Calculated properties

- cristobalite-like germanium(IV) selenide (I-42d, tetragonal), Ga on the Ge site, in the growth that favours it most, with chemical potentials relative to the elements of -1.74 eV for Ga and -0.9 eV for Ge: r2SCAN+rVV10 with HSE06 band edges + a polaron self-interaction correction (remark: not checked against measurements) formation energy with Fermi level at valence band top (charge 0) 0.85 eV
- amorphous InGaZnO4 with 6.9 OH per nm², F atom (no bond to the surface; accepting an H bond from O) of reacted NF3 (split into FNO (with O from the slab, with no bond to the surface), F (on Ga and Zn) and F (on Ga)), coverage 0.86 per nm²: HSE06 ΔSCF on r2SCAN+rVV10 geometries (remark: its lab check passed, but had no case like this; one small patch, and a learned potential made the glass; the surface is metastable, as it has a lower form; other products may be lower; less sure, as electrons probably drifted into a level that the hole pulls down) core-level F 1s binding energy (from the vacuum level of the adsorbate-free surface, calibrated to one measured line) 689.10 eV
- clean TiN(100) surface, Si atom (bonded to H and 3 C) of intact adsorbed SiHMe3, coverage 0.86 per nm²: r2SCAN ΔSCF on r2SCAN+rVV10 geometries (remark: its lab check passed, but had no case like this; the hole is probably overscreened in this small cell) core-level Si 2p3/2 binding energy (from the Fermi level, calibrated to one measured line) 102.11 eV
- the gas-phase reaction SiF3(hfac) → SiF3 + hfac, hfac: hexafluoroacetylacetonato: PBE0-D3(BJ) shortest Si-O distance to the leaving ligand in the reactant 1.699 Å, longest Si-O distance to the leaving ligand in the reactant 2.020 Å, total Wiberg-Mayer bond order to the leaving ligand 0.94, Bader charge on the leaving ligand in the reactant -0.81 e, electronic dissociation energy to unrelaxed fragments 518 kJ/mol
- gaseous FeI2(CO), name: carbonyldiiodoiron: ωB97M-V//ωB97X-D3(BJ) change in the anion's energy on relaxing from the neutral's geometry -0.53 eV
- gaseous SI: PBE0-D3(BJ) (remark: spin-orbit coupling is treated only roughly) dipole moment 1.06 D, HOMO energy -6.71 eV, computed HOMO-LUMO gap 2.27 eV, zero-point energy 2.5 kJ/mol, standard entropy at 298 K 252 J/(mol K), harmonic wavenumber of the strongest infrared band 418 cm-1
- second intermediate in the aqueous cleavage of the Si-O bond of SiF3-OSi(OH)3 (a cluster model of SiO2) by water (helped by NH3), 3 further explicit waters, etchant at 1 mol/L, associative path; at this point: adduct: B3LYP-D4/C-PCM Si-O distance (bond to the leaving group) 1.645 Å
- Si–Ge bond cleavage in SiHF2-GeH3 (a cluster model of SiGe) by OH⁻ in aqueous solution, 3 further explicit waters, etchant at 1 mol/L, associative path: PBE0-D3(BJ)/SMD//B3LYP-D4 (remark: this method missed its lab check; no saddle was found, so a constrained structure stands in for it) Gibbs energy of the first transition state relative to the separated reactants (Si-O forms and H transfer, 25 °C) 41.9 kJ/mol
- thin SiOCH layer, melted and quenched, on top of an hcp-Ru(11-20) surface, layer of 58 atoms per nm², mean of 2 samples, 80 Å² surface cell: r2SCAN (remark: not checked against measurements; a learned potential made the layer; some of the deposited atoms didn't stay) fraction of reflected electrons that keep their in-plane wavevector 0.49, fraction of electrons reflected into another band 0.56
- a-InGaZnO (In:Ga:Zn = 2:1:2), O atom (bonded to 2 In, 1 Ga and 1 Zn; to 2 In and 1 Zn without the defect; 2.94 Å from the defect) at an O vacancy holding one H (charge -1; as H on metal; the missing O was bonded to 3 In; nearest metals In at 2.1 Å, In at 2.1 Å, In at 2.2 Å, Ga at 3.3 Å and In at 3.3 Å): LAK on r2SCAN geometries (remark: such values missed their lab check; a learned potential made the glass; metals trap two of the electrons, and in HSE06 such forms are almost never as stable as charge +1) quadrupole coupling C_Q of ¹⁷O -3.05 MHz
- hexafluorobutadiene adsorbed on amorphous SiO2 with 4.1 OH per nm², coverage 0.69 per nm², intact: r2SCAN+rVV10 (remark: one small patch, and a learned potential made the glass; the surface is metastable, as it has a lower form) deformation energy of the surface 0.02 eV, deformation energy of the adsorbate 0.02 eV, interaction energy of the deformed adsorbate and surface -0.78 eV, nonlocal dispersion term of the adsorption energy -0.45 eV
- Σ3 (55-1)/(117)[1-10] asymmetric tilt GB in B1-TaC: r2SCAN (remark: a lower structure may exist) radius of the largest interstitial hole, to the nearest nucleus 1.94 Å
- wurtzite Zn0.67Mg0.33O with S on 4.17% of the anion sites, stress-free, one quasi-random Zn32Mg16O46S2 cell: r2SCAN+rVV10 (remark: not checked against measurements) static permittivity perpendicular to c (at fixed strain) 7.41, static permittivity along c (at fixed strain) 8.47
- indium zinc oxide (amorphous, 1 In per 3 Zn), O vacancy (charge +1; the missing O was bonded to 1 In and 3 Zn; nearest metals In at 1.9 Å, Zn at 2.2 Å, Zn at 2.5 Å, Zn at 2.5 Å and In at 3.3 Å): HSE06 on r2SCAN geometries (remark: not checked against measurements; a learned potential made the glass; it may ionize in a larger cell; this form is never the stable one in HSE06) standard deviation of the whole ESR pattern from In, Ga and H hyperfine splittings 349.6 mT, standard deviation of the whole ESR pattern from In, Ga and H hyperfine splittings (without the nucleus that adds most) 41.4 mT, participation ratio of the spin (as a share of a cell of about 150 atoms) 0.055
- substitutional N at the O site in a-InGaZnO with In:Ga:Zn = 3:1:2: DD-PBE0 (remark: a learned potential made the glass; not checked against measurements, and a related check on crystals missed) standard deviation over sites of the transition level (+1/-1) 0.23 eV, standard deviation over sites of the transition level above valence band (+1/-1) 0.26 eV
- SiBr3CH3* → SiBr2CH3* + Br* on the Si-terminated C54-TiSi2(111) surface: rev-vdW-DF2 (remark: not checked against measurements) reaction energy (each species adsorbed separately) -0.76 eV